When a lone Al adatom on H/Si(111) with every first-layer Si atom bearing one H is calculated with rev-vdW-DF2 (remark: the same calculation in r2SCAN+rVV10 missed its lab check on metal adatoms; the adatom is only metastable, as it can react with the surface), the energy of adsorption from the free atom (negative for stable adsorption) is -0.911 eV.